First-principles data

Q: What does PET-OMAD-S (machine-learned potential) give for YScTe3 (space group P21/m)?
A: The compression modulus is 29 GPa.

Q: What does PBEsol give for tetragonal Al₄P₂BiAs (space group I4̄, #82)?
A: The compression modulus is 70 GPa.

Task: estimate the SevenNet-0 (machine-learned potential) result for MgGdAg (space group P-62m) (remark: not the ground state).
Answer: compression modulus 53 GPa

Task: estimate the PET-OMat-S (machine-learned potential) result for tetragonal CaCo₂Sn₂ (space group I4/mmm, #139).
Answer: compression modulus 73 GPa

Q: What does SevenNet-l3i5 (machine-learned potential) give for CoCuSnBi (space group P3m1)?
A: The compression modulus is 92 GPa.

Q: What does PBEsol give for hexagonal LaIrSb (space group P6̄2m, #189)?
A: The compression modulus is 118 GPa.

Q: What does PBEsol give for orthorhombic GaTaO₄ (space group Pbcn, #60)?
A: The compression modulus is 240 GPa.

Task: estimate the SevenNet-0 (machine-learned potential) result for trigonal Sc₃Pd₂Ni (space group P3̄m1, #164).
Answer: compression modulus 115 GPa

Q: What does SevenNet-l3i5 (machine-learned potential) give for rhombohedral Ti₂V₂C₃N (space group R3̄m, #166)?
A: The compression modulus is 290 GPa.

Task: estimate the PET-OMat-S+D3(BJ) (machine-learned potential) result for monoclinic Ga₂AlInP₃As (space group Cm, #8).
Answer: compression modulus 74 GPa

Q: What does PET-OMAD-S (machine-learned potential) give for hexagonal TiRhAs (space group P6̄2m, #189)?
A: The compression modulus is 182 GPa.

Task: estimate the r²SCAN result for orthorhombic HgZnSe₂ (space group Pmn2₁, #31).
Answer: compression modulus 56 GPa